DFT results

At the DFT-r2SCAN level, the neutral Sn self-interstitial in Sn2Pd3S2 (space group I213, no. 199) (pure-element reservoirs, 28-atom supercell) shows a formation energy E_f of 1.87 eV.

According to rev-vdW-DF2, the (110) surface of La5As4Bi (space group I4/mmm) (9.3 Å film) has an electron work function of 3.69 eV.